Calculated properties

Sr2YRh4Sb3 (space group P-4m2) was studied in HISS (remark: doubtful: the average over energy may be far from the value at the Fermi level itself, and can even change the other way), where its mean density of states in a window of roughly ±0.4 eV centred on EF equals 0.439 states/eV per atom.
Within DFT (PBEsol), a Mg-for-Ti substitution (Mg_Ti) in TiWMn4 (space group F-43m) (1-in-4 replacement) is found to have a mean density of states in a window of roughly ±0.4 eV centred on EF of 1.354 states/eV per atom.
Within DFT (PBEsol), a neutral In antisite on the Ni site (In_Ni) (next to 2 Au, 3 In and 3 Sn) in InAuNiSn (space group P3m1) (36 atoms/cell) is found to have a mean density of states in a window of roughly ±0.4 eV centred on EF of 0.428 states/eV per atom.
Within rMS-RPBEl, a neutral Sb-site vacancy (V_Sb) in PtPd3Sb (space group C2/m) (30 atoms/cell) is found to have a mean density of states in a window of roughly ±0.4 eV centred on EF of 0.808 states/eV per atom.
Within r2SCAN meta-GGA, Zr4BTe4 (space group C2/m) is found to have a mean density of states in a window of roughly ±0.4 eV centred on EF of 0.339 states/eV per atom.
Mn3PtNi4 (space group Cmmm) was studied in r2SCAN meta-GGA, where its mean density of states in a window of roughly ±0.4 eV centred on EF equals 0.682 states/eV per atom, its spin polarisation of the electronic states near the Fermi level equals -27.48 %, its modulus of rigidity (Hill average) equals 73.22 GPa, its VRH Young's modulus equals 192.5 GPa, its max. atomic spin moment ms equals 3.821 μ_B and its Poisson's ratio νH in the Hill approximation equals 0.315.
Within r2SCAN meta-GGA, GdZn2Al2 (space group Fmmm) is found to have a mean density of states in a window of roughly ±0.4 eV centred on EF of 0.258 states/eV per atom, a spin polarisation of the electronic states near the Fermi level of -12.07 % and a max. atomic spin moment ms of 7.185 μ_B.
Within HSE06 hybrid DFT, a Na-for-Pt substitution (Na_Pt) (site 3 of 3) in tetragonal Pt3Al (space group P4/mbm) (doped with 8.33% sodium) is found to have a mean density of states in a window of roughly ±0.4 eV centred on EF of 0.343 states/eV per atom.
A neutral La interstitial in La3Pt4Zn4 (space group C2/m) (33-atom cell) was studied in rev-vdW-DF2, where its mean density of states in a window of roughly ±0.4 eV centred on EF equals 0.543 states/eV per atom.
Sn4S2OSe3Te2 (space group Pm) was studied in DFT-LDA, where its mean density of states in a window of roughly ±0.4 eV centred on EF equals 0.261 states/eV per atom.
Sn substituting for Nb (site 5 of 5) in TaNb5Co7 (space group R3m) (20% Sn) was studied in r2SCAN meta-GGA (remark: doubtful: the cells may be in different spin or electronic states, so their differences needn't come from the stated change), where its mean density of states in a window of roughly ±0.4 eV centred on EF equals 0.925 states/eV per atom and its total magnetic moment per cell equals 11.03 μ_B.
Sn substituting for Si (site 6 of 7) in Si7C3Ge4 (space group P1) (1 in 14) was studied in HISS, where its mean density of states in a window of roughly ±0.4 eV centred on EF equals 0.019 states/eV per atom.
Nb3N (space group Pnma) was studied in HISS+SOC, where its mean density of states in a window of roughly ±0.4 eV centred on EF equals 0.310 states/eV per atom.
Sc4Se3S (space group Cmmm) was studied in DFT (PBEsol), where its mean density of states in a window of roughly ±0.4 eV centred on EF equals 0.499 states/eV per atom.
Within r²SCAN+SOC, a W-for-Mo substitution (W_Mo) (next to 1 Mo and 7 Ta) in Ta4Mo3 (space group R3m) (1-in-12 replacement) is found to have a mean density of states in a window of roughly ±0.4 eV centred on EF of 0.821 states/eV per atom.
Within DFT (PBEsol), Ag4Ga4TeSSe6 (space group P1) is found to have a mean density of states in a window of roughly ±0.4 eV centred on EF of 0.185 states/eV per atom.
Within r2SCAN meta-GGA, an In-for-vanadium substitution (In_V) in A15 V3Sn (space group Pm-3n) (1-in-24 replacement) is found to have a mean density of states in a window of roughly ±0.4 eV centred on EF of 0.985 states/eV per atom.
Within DFT (PBEsol), a neutral Ga self-interstitial (Ga_i) in SrCuGa6 (space group P4/mmm) (32 atoms/cell) is found to have a mean density of states in a window of roughly ±0.4 eV centred on EF of 0.267 states/eV per atom.
Within r2SCAN meta-GGA, a Ga-for-Si substitution (Ga_Si) in Ti2RhSi2 (space group P4/mbm) (1-in-12 replacement) is found to have a mean density of states in a window of roughly ±0.4 eV centred on EF of 0.514 states/eV per atom.
A neutral interstitial O atom (O_i) in SrMnP (space group P4/nmm) (24 atoms/cell) was studied in HSE06 hybrid DFT, where its mean density of states in a window of roughly ±0.4 eV centred on EF equals 0.302 states/eV per atom, its spin polarisation of the electronic states near the Fermi level equals -12.15 %, its total magnetic moment per cell equals 18.04 μ_B and its max. atomic spin moment ms equals 3.073 μ_B.
An O-for-N substitution (O_N) (site 2 of 4) in Hf6TiN7 (space group R-3m) (doped with 4.76% oxygen) was studied in r²SCAN-L, where its mean density of states in a window of roughly ±0.4 eV centred on EF equals 0.333 states/eV per atom.
Within DFT-LDA, I substituting for Te (site 1 of 4) in HfZr2Se2Te4 (space group P1) (1 in 16) is found to have a mean density of states in a window of roughly ±0.4 eV centred on EF of 0.311 states/eV per atom.
Co4Al (space group C2/m) was studied in DFT-LDA, where its mean density of states in a window of roughly ±0.4 eV centred on EF equals 1.165 states/eV per atom, its spin polarisation of the electronic states near the Fermi level equals -41.39 % and its max. atomic spin moment ms equals 1.581 μ_B.
A neutral Rh antisite on the Ga site (Rh_Ga) in B2 RhGa (32 atoms/cell) was studied in DFT (PBEsol), where its mean density of states in a window of roughly ±0.4 eV centred on EF equals 0.436 states/eV per atom.